Task: estimate the RPBE//r2SCAN+rVV10 result for the reaction O-AlMeCl* + NH3 → O-AlCl(NH2)* + CH4 (co-reactant's ligand exchange; following O-H* + AlMe2Cl → O-AlMeCl* + CH4; the grafted Al is bonded to one O and one OH of the surface) on α-cristobalite SiO2(101) with 4.9 single silanols per nm² (1.63 nm² cell) (remark: not checked against measurements).
Answer: adsorption energy of the reactant before it reacts (negative values mean binding) -1.00 eV, ΔE_rxn from the separated reactants to the separated products -0.80 eV, energy of reaction from isolated reactants to isolated products, at the best site identified -0.93 eV, pre-desorption reaction energy, from separated reactants to adsorbed products -0.71 eV and product desorption energy -0.09 eV

Q: What does vdW-DF2 give for BH3 adsorbed on bare Mo(110) (coverage 0.89 per nm², intact)?
A: The min. d(B–Mo), adsorbate B to surface Mo is 2.36 angstrom.

Task: estimate the HSE06-D3(BJ)//r2SCAN+rVV10 result for HfCl4 adsorbed on a full inhibitor layer of 1,2,4-triazole (bound by triazole + NH2* → C2H2N3* + NH3; 3.4 per nm²) on amorphous Si3N4 with 4.3 NH2 and 4.3 NH per nm² (1.16 nm² cell) (remark: not checked against measurements; one patch of a glass that a learned potential made; the slab has a lower form).
Answer: E_ads of the molecule (negative = bound) -1.61 eV

Q: What does r2SCAN+rVV10 give for the band of the bend of SiH bonded to Ge and two Si (2 modes per cell) at the reacting site after the step SiH4(g) → SiH3* + H* (at the two atoms of one dimer (bare Si and bare Ge)) on Si(001)-2×1 with adsorbed H on all spectator sites (2.4 nm² surface cell) (remark: the product may have lower forms)?
A: The lowest harmonic normal-mode frequency within the band is 615 cm^-1 and the harmonic wave number of the uppermost mode in the band is 626 cm^-1.

Task: estimate the HSE06 hybrid DFT result for a sodium-on-hafnium substitution (Na_Hf) in monoclinic hafnia (spin-polarized, total moment 0 μB at charge state -1 and 1 μB at charge state -2) (remark: one charge is never the lowest (negative U); one vibration describes it poorly; such values missed their lab check).
Answer: effective vibrational energy ħΩ of the charge -1 state along the -1/-2 configuration coordinate 61 meV, S_HR in charge state -2, from the geometry of charge state -1 84 and effective vibrational energy ħΩ of the charge -2 state along the -1/-2 configuration coordinate 53 meV

Task: estimate the HSE06 on r2SCAN geometries result for a Ga atom (bonded to 4 O at 1.83 to 1.89 Å) in low-density amorphous structure of InGaZnO4 at 4.75 grams per cubic centimetre (quenched structure 8, no defects) (remark: such values missed their lab check; a learned potential made the glass).
Answer: nuclear quadrupole coupling constant C_Q of ⁷¹Ga -18.5 MHz

Task: estimate the rev-vdW-DF2 result for the reaction Ru(C2H5)Cp(CO)2* → Ru(C2H5)Cp(CO)* + CO* on Ru(10-15).
Answer: d_TS(Ru-C), breaking bond 2.21 angstrom, magnitude of the TS imaginary frequency with the slab atoms held fixed 65 cm^-1, net QTAIM charge on the adsorbate in the transition state -0.69 e and ZPE correction to E_a,fwd 0.03 eV

Q: What does transition-state theory on HSE06-D3(BJ)//r2SCAN+rVV10 give for the reaction [C6H5N]H* + Hf(NMe2)4 → [C6H5N]Hf(NMe2)3* + HNMe2 (Hf(NMe2)4 = tetrakis(dimethylamido)hafnium) at a full inhibitor layer of aniline (bound by aniline + OH* → C6H6N* + H2O; 4.5 per nm²), less one molecule per cell, on a-Al2O3 slab with 7.2 surface OH per nm² (surface cell area 1.11 nm², p = 10 Pa) (remark: not checked against measurements; one patch of a glass that a learned potential made; the slab has a lower form; with estimated vibrations)?
A: The log10(r_net / s⁻¹) per site at 150 °C, competing reactions neglected is -21.0, the log10(r_net / s⁻¹) per site at 250 °C, competing reactions neglected is -18.2 and the log10(r_net / s⁻¹) per site at 350 °C, competing reactions neglected is -16.3.